CrB-type YGe (Cmcm): calculated and measured properties

Resistivity at 300 K: calculated: r²SCAN 28.23 μΩ cm; PBEsol 25.18 μΩ cm | experiment: 79 μΩ cm (298 K)
Band gap: calculated: PBE+SOC 0.00 eV; vdW-DF3-opt1 0.00 eV; PBE 0.00 eV; vdW-DF-C09 0.00 eV; N12 0.00 eV; optB88-vdW+SOC 0.00 eV; SG4 0.00 eV; optPBE-vdW 0.00 eV; r²SCAN 0.00 eV; HSE06 0.00 eV; MS-B86bl 0.00 eV; PBEsol 0.00 eV; PBEsol+D3(BJ) 0.00 eV; r2SCAN+SOC 0.00 eV | experiment: 0 eV (metallic, no gap)